Calculated properties

triclinic C10H14N4NiO10 (space group P-1) (under 6 GPa) was studied in PBEsol+DMFT, where its maximum long-time d-shell magnetic moment in the paramagnetic phase equals 1.841 μ_B and its largest equal-time local magnetic moment of any d shell equals 1.889 μ_B.
Within PBEsol+DMFT, Co3CuPtNi3 (space group Fmmm) is found to have a maximum long-time d-shell magnetic moment in the paramagnetic phase of 1.399 μ_B, a largest equal-time local magnetic moment of any d shell of 1.792 μ_B and a mass enhancement factor of 3.357.
tetragonal Ni5GaSe2 (space group I4/mmm) (under biaxial strain of -1% in the (001) plane) was studied in PBEsol+DMFT, where its maximum long-time d-shell magnetic moment in the paramagnetic phase equals 0.079 μ_B, its largest equal-time local magnetic moment of any d shell equals 1.025 μ_B and its mass enhancement factor equals 1.404.
Within PBEsol+DMFT, cubic Pd3In (space group Fm-3m) (lattice parameters set to Pd3Al values) is found to have a maximum long-time d-shell magnetic moment in the paramagnetic phase of 0.010 μ_B, a largest equal-time local magnetic moment of any d shell of 0.674 μ_B and a mass enhancement factor of 1.030.